Simulation summary

formula & functional & minimum interfacial distance [Å] & potential step due to the interface dipole [eV] \\
\hline
I$\bar{4}$2d CdSiAs$_{2}$(110) covered by P4/mmm TiAl(001) & r2SCAN+rVV10 & 2.49 & 0.152 \\
Ia$\bar{3}$ In$_{2}$O$_{3}$(110) covered by Pm$\bar{3}$m PdCu$_{3}$(110) & r2SCAN+rVV10 & 1.90 & -0.143 \\